First-principles data

formula & system & functional & remark & result \\
\hline
reaction Al(C2H5)3* → Al(C2H5)2* + C2H5* on Al-terminated RuAl(100) precovered with 2.5 (EtCp) per nm² & 1.61 nm² of surface per periodic cell & optB88-vdW//rev-vdW-DF2 & the same calculation in rev-vdW-DF2 missed its lab check on clean surfaces' barriers; the barrier may be far too high, as the path may not begin at the reactant's lowest pose; the layer rearranges into a higher form than its reference, and a lower one may exist; the search may have missed a lower arrangement of the layer; no saddle, and the path may rise further & barrier along the proposed path, relative to the adsorbed reactant 0.94 eV \\
the reaction Mo(CH2CHCH2)Cp(CO)2* → Mo(cyclo[CCHCHCHCH])(CH2CHCH2)(CO)2* + H* on Mo(321) precovered with 10.8 NH per nm² & 1.67 nm² cell & rev-vdW-DF2 & this method missed its lab check on clean surfaces' barriers; an adsorbed state may be short-lived; it may split as it lands; the barrier may be far too high, as the top wasn't joined to the reactant; no saddle, as the path falls straight to the products & barrier along the proposed path, relative to the adsorbed reactant 0.69 eV \\
reaction CO* → C* + O* on Al-terminated D023-ZrAl3(110) & - & r2SCAN+rVV10//rev-vdW-DF2 & the same calculation in rev-vdW-DF2 missed its lab check; no saddle was found on the path & barrier along the proposed path, relative to the adsorbed reactant 0.34 eV; maximum energy along the proposed reaction path, relative to the gas-phase reactant -0.72 eV \\